Computed values

* La2Ni in C2/m: r2SCAN meta-GGA density of states within about 0.4 eV of the Fermi level 1.119 states/eV per atom
* FeB-type ZrGe, As_Ge, 1 in every 16 substituted: r2SCAN+D3(BJ) density of states within about 0.4 eV of the Fermi level 0.315 states/eV per atom